Simulation summary

A sheet of Mo4S6TeSe was studied in Stillinger-Weber (force field), where its mixing energy relative to isostructural Mo2S3Se and Mo2S3Te sheets equals 1.341 meV/atom.